First-principles data

According to r2SCAN+rVV10, for the best-conducting or the mean polarisation, Pa2CsS6 (P4/mmm) has a lowest plasmon resonance energy (max-conductivity or avg. polarization) of 0.92 eV.
At the r2SCAN+rVV10, for the best-conducting or the mean polarisation level, ScCBr (C2/m) shows a lowest plasmon resonance energy (max-conductivity or avg. polarization) of 2.81 eV.